Task: estimate the PBE result for ZnSnO2 (space group P3m1).
Answer: direction-averaged hole mass mh (harmonic mean) 0.789 m0

Q: What does LDA give for ordered Si0.5Ge2.5N4 (space group Pm) (uniaxially strained by -1% along [010]) (remark: doubtful)?
A: The direction-averaged hole mass mh (harmonic mean) is 4.375 m0.

Task: estimate the PBE result for Ag2PbO2 (silver plumbite) (space group C2/c) (uniaxially strained by -3% along [100]) (remark: doubtful).
Answer: direction-averaged hole mass mh (harmonic mean) 0.966 m0

Q: What does PBE give for GaInHgTe4 (space group I-4) (+2.25% isotropic strain within the (001) plane)?
A: The direction-averaged hole mass mh (harmonic mean) is 0.172 m0, the ΔE vs. the undeformed cell is 2.821 meV atom⁻¹ and the average in-plane stress (tensile positive) is 0.548 GPa.

Q: What does WC give for SrTiO3 (strontium titanate) (space group Amm2) (at the lattice parameters of BaTiO3)?
A: The direction-averaged hole mass mh (harmonic mean) is 1.348 m0.

Q: What does PBE+D3(BJ) give for W2Mo2S7Se (space group Pm) (-1.6% biaxial strain in the (001) plane)?
A: The direction-averaged hole mass mh (harmonic mean) is 0.806 m0, the ΔE vs. the undeformed cell is 8.542 meV atom⁻¹ and the average in-plane stress (tensile positive) is -4.799 GPa.

Task: estimate the r2SCAN result for ordered Cd0.5Zn0.5SiO3 (space group R3) (remark: doubtful).
Answer: direction-averaged hole mass mh (harmonic mean) 2.137 m0

Task: estimate the MS2 result for 2H-zinc selenide (-1.5% isotropic strain within the (0001) plane).
Answer: direction-averaged hole mass mh (harmonic mean) 0.315 m0, ΔE vs. the undeformed cell 4.576 meV atom⁻¹ and average in-plane stress (tensile positive) -2.070 GPa
In the lab, unstrained ZnSe (zincblende, F-43m) shows a hole mass of 0.6 m_e.